{"formula": "tetragonal W-Pd compound WPd7", "sg": "I4/mmm, tetragonal", "xc": "DFT (r2SCAN)", "width of the energy range where the principal components of Re ε differ in sign [eV]": 0.00, "interband ε2 averaged over 800–2500 nm": 66}
{"formula": "rhombohedral Hf-Al compound Hf6Al7", "sg": "R-3m, rhombohedral", "xc": "DFT (r2SCAN)", "width of the energy range where the principal components of Re ε differ in sign [eV]": 0.00, "interband ε2 averaged over 800–2500 nm": 45}
{"formula": "trigonal lithium titanium sulfide LiTi3S6", "sg": "P-3m1, trigonal", "xc": "r2SCAN+rVV10", "width of the energy range where the principal components of Re ε differ in sign [eV]": 0.04, "interband ε2 averaged over 800–2500 nm": 4.9}
{"formula": "YMgAu4Al2", "sg": "R-3m", "xc": "DFT (r2SCAN)", "width of the energy range where the principal components of Re ε differ in sign [eV]": 0.00, "interband ε2 averaged over 800–2500 nm": 48}
{"formula": "hexagonal GaSc4C2S", "sg": "P-6m2, hexagonal", "xc": "DFT (r2SCAN)", "width of the energy range where the principal components of Re ε differ in sign [eV]": 0.31, "interband ε2 averaged over 800–2500 nm": 12}
{"formula": "hexagonal Sr-Ni-Sn compound SrNi3Sn2", "sg": "P63/mmc, hexagonal", "xc": "DFT (r2SCAN)", "width of the energy range where the principal components of Re ε differ in sign [eV]": 0.00, "interband ε2 averaged over 800–2500 nm": 19}
{"formula": "orthorhombic ordered Hf1.5Zr2.5N", "sg": "Ibam, orthorhombic", "xc": "DFT (r2SCAN)", "width of the energy range where the principal components of Re ε differ in sign [eV]": 0.00, "interband ε2 averaged over 800–2500 nm": 43}
{"formula": "Y2IrAu", "sg": "P4/mmm", "xc": "DFT (r2SCAN)", "width of the energy range where the principal components of Re ε differ in sign [eV]": 0.00, "interband ε2 averaged over 800–2500 nm": 16}